Calculated properties

Compound  Space group  System  Theory  Remark  Result
NiAs2  Pbca  r2SCAN structure, axes a < b < c  r2SCAN+SOC  -  resistivity–mean free path product for transport along a, constant-λ approximation 65.7 ×10⁻¹⁶ Ω m²; ρ₀λ product along b (constant mean free path approximation) 60.0 ×10⁻¹⁶ Ω m²; resistivity–mean free path product for transport along c, constant-λ approximation 47.2 ×10⁻¹⁶ Ω m²; ratio λ/⟨σ⟩ of mean free path to direction-averaged conductivity (constant λ) 56.5 ×10⁻¹⁶ Ω m²
C49 ZrSi$_2$  -  -  r2SCAN+SOC  not checked against measurements  resistivity–mean free path product for transport along a, constant-λ approximation 22.1 ×10⁻¹⁶ Ω m²; ρ₀λ product along b (constant mean free path approximation) 41.2 ×10⁻¹⁶ Ω m²; resistivity–mean free path product for transport along c, constant-λ approximation 18.4 ×10⁻¹⁶ Ω m²; orientation-averaged ρ₀λ figure of merit in the constant-mean-free-path approximation 24.2 ×10⁻¹⁶ Ω m²
Pd$_2$Ca$_3$  R$\bar{3}$  r2SCAN-relaxed structure  LAK  -  resistivity–mean free path product for transport along a, constant-λ approximation 34.7 ×10⁻¹⁶ Ω m²; resistivity–mean free path product for transport along c, constant-λ approximation 25.8 ×10⁻¹⁶ Ω m²; ratio λ/⟨σ⟩ of mean free path to direction-averaged conductivity (constant λ) 31.1 ×10⁻¹⁶ Ω m²
D019 Ir$_3$W  P6$_3$/mmc  r2SCAN-relaxed structure  LAK  -  resistivity–mean free path product for transport along a, constant-λ approximation 12.1 ×10⁻¹⁶ Ω m²; resistivity–mean free path product for transport along c, constant-λ approximation 8.89 ×10⁻¹⁶ Ω m²; ratio λ/⟨σ⟩ of mean free path to direction-averaged conductivity (constant λ) 10.8 ×10⁻¹⁶ Ω m²